DFT results

compound & case & functional & remark & energy of mixing from BN and BP as such sheets [meV/atom] \\
\hline
B$_4$N$_3$P & sheet & DFT-PBE & doubtful: the cell and its end members may not have kept one structure & 371.9 \\
B$_4$NP$_3$ & sheet & DFT (LDA) & doubtful: the cell and its end members may not have kept one structure & 261.3 \\